Computed values

Nd2CuZn4Ga3 in P-4m2, #115 by r2SCAN => DOS near EF (about ±0.4 eV) 0.836 states/eV per atom, spin polarization near the Fermi level 51.59 %, maximum local spin moment 2.857 Bohr magnetons
TiPt2Zn2(001) slab in C2/m, #12, 8.8 Å thick layer by PET-OMat-S (machine-learned potential) => surface energy 1.29 J/m²
SrAuSbTe3 in P2_1/m, #11, point defect Si_Sb, 1 out of 4 by optB88-vdW => calculated maximum gap around the Fermi energy 0.409 eV, calculated gap between the highest occupied and lowest unoccupied levels 0.000 eV
FeAl6 in Cmcm, #63 by optPBE-vdW => DOS near EF (about ±0.4 eV) 0.337 states/eV per atom
Hg2Zn3S4Se in Cm, (010) surface, 3.9 Å film by HSE06 => surface energy 0.23 J/m²
RhAl3S6 in R-3, (11-20) surface, 9.0 Å film by rev-vdW-DF2 => calculated E_gap 0.53 eV
Ga2Al3P5 in Cm, #8 by r2SCAN => cell volume per atom 20.4 Å³ per atom
RuPdGeSi(100) slab in Pmn2_1, #31, 9.4 Å thick layer by HSE06 => E_vac − EF 4.70 eV
Zr2O(11-20) slab in P-3m1, #164, 6.5 Å thick layer by r2SCAN => DOS near EF (about ±0.2 eV) 0.708 states/eV per atom
Hf2Sn2S7Se in P3m1, #156, point defect v_Hf^{×} (site 1 of 2), 36 atoms/cell by RS-DDH => calculated maximum gap around the Fermi energy 1.541 eV, calculated gap between the highest occupied and lowest unoccupied levels 1.541 eV
Ge5Si in P21, (100) surface, 11.8 Å film, hydrogen-capped by HSE12 => calculated E_gap 1.75 eV
Ca6SeTe5(010) slab in C2/m, #12, 19.8 Å thick layer by HSE06 => calculated E_gap 2.12 eV